triclinic Mg4Zn2CoNiF16 (P-1) | TPSS (remark: doubtful: it includes the strain energy of another functional's geometry) | energy of mixing from Mg2ZnCoF8 and Mg2ZnNiF8 in the P-1 structure: 0.109 meV/atom